Simulation summary

crystal  system  theory  remark  quadrupole coupling C_Q of ¹⁷O [MHz]
low-density non-crystalline InGaZnO4 (mass density 5.53 g/cm³)  O atom (bonded to 1 In and 2 Ga; 3.48 Å from the defect) at an O vacancy holding two H (charge +2; as one H on metal and a hydroxyl; the missing O was bonded to 2 In and 1 Zn; nearest metals In at 2.1 Å, In at 2.1 Å, Zn at 2.6 Å, Zn at 3.6 Å and Zn at 3.6 Å)  HSE06 on r²SCAN geometries  such values missed their lab check; a learned potential made the glass  5.88